First-principles data

Crystal & Case & Functional & Remark & Thermodynamically stable charge state with E_F at the valence band maximum of amorphous In2O3 [e] & q at E_F = E_CBM of amorphous In2O3 [e] \\
\hline
In substituting for Hf near the a-HfO2/a-In2O3 interface & site in the amorphous HfO2 film, 5.4 Å off interface 1, CN = 7 (O) & HSE06 hybrid DFT & one site in one model; shallow levels aren't counted; includes a wider rearrangement of the stack & 1 & -1 \\